Simulation summary

We ran transition-state theory on ωB97M-V//r2SCAN+rVV10 on tetraisopropoxohafnium adsorbed on a full inhibitor layer of aniline (bound by aniline + OH* → C6H6N* + H2O; 4.2 per nm²), less one molecule per cell, on amorphous HfO2 with 6.7 OH/nm² (1.19 nm² cell) (remark: not checked against measurements; crowded by its periodic images; one patch of a glass that a learned potential made; with estimated vibrations) and found that its Arrhenius E_des for intact molecular desorption at 250 °C is 1.16 eV, its decadic logarithm of the molecular desorption rate constant in s⁻¹ at 150 °C is 6.1, its decadic logarithm of the molecular desorption rate constant in s⁻¹ at 250 °C is 8.7 and its decadic logarithm of the molecular desorption rate constant in s⁻¹ at 350 °C is 10.5.
We ran transition-state theory on r2SCAN+rVV10 on TaCl5 adsorbed on a full inhibitor layer of aniline (bound by aniline → C6H6N* + ½ H2; 2.7 per nm²), less one molecule per cell, on clean (110) surface of tungsten (1.48 nm² cell) (remark: not checked against measurements; with estimated vibrations) and found that its Arrhenius E_des for intact molecular desorption at 400 °C is 3.66 eV, its log10 of the prefactor of molecular desorption in s⁻¹ at 400 °C is 17.8, its decadic logarithm of the molecular desorption rate constant in s⁻¹ at 250 °C is -17.4, its decadic logarithm of the molecular desorption rate constant in s⁻¹ at 400 °C is -9.6 and its decadic logarithm of the molecular desorption rate constant in s⁻¹ at 550 °C is -4.6.
We ran transition-state theory on HSE06-D3(BJ)//r2SCAN+rVV10 on bis(ethylcyclopentadienyl)ruthenium adsorbed on a full inhibitor layer of phenol (bound by phenol + OH* → C6H5O* + H2O; 4.1 per nm²) on amorphous SiO2 with 4.1 OH/nm² (1.45 nm² cell) (remark: not checked against measurements; one patch of a glass that a learned potential made; the slab has a lower form; with estimated vibrations) and found that its Arrhenius E_des for intact molecular desorption at 250 °C is 0.83 eV, its decadic logarithm of the molecular desorption rate constant in s⁻¹ at 150 °C is 8.4, its decadic logarithm of the molecular desorption rate constant in s⁻¹ at 250 °C is 10.3 and its decadic logarithm of the molecular desorption rate constant in s⁻¹ at 350 °C is 11.5.